Calculations on S on the Mo site at the (114)[1$\bar{1}$0] symmetric tilt grain boundary in C11b MoSi$_{2}$ (area per solute atom of 0.81 nm²) with DFT (PBEsol) (remark: not checked against measurements; the solute relaxes over 1 Å off that site) yield a segregation energy from a substitutional site in bulk MoSi2 (negative if bound) (most stable site) of -2.08 eV.